PBE+D4 gives a (110) film of InAs (about 9 Å thick, with P for the outermost As) a calculated Eg^dir of 0.921 eV.

MACE-MPA-0 (machine-learned potential) gives NbTiCaBaO₆ [P4mm, #99] (remark: doubtful: the cell and its end members may not have kept one structure) an E_mix (ref. Ba₂TiNbO₆ and Ca₂TiNbO₆, both P4/mmm) of -3.140 meV per atom.

PBEsol predicts that a neutral vacant nitrogen site (VN) (site 2 of 8) in ordered Mg₀.₇₅Zn₀.₂₅SiN₂ [P1, #1] (vs. pure elements, 32 atoms/cell) has an E_f of 5.31 eV.

PBE gives ordered Ga₀.₆Al₀.₄As [Cm, #8] a calculated Eg of 0.71 eV. In the lab, Ga0.6Al0.4As (alloy, F-43m) shows a band gap of 1.92 eV (film, 296 K, band-edge photoluminescence peak energy, composition by AES).